| Compound | Symmetry | Method | E_form [eV atom⁻¹] |
|---|---|---|---|
| NaCa6Mn7Te14 | R-3 | r²SCAN | -1.11 |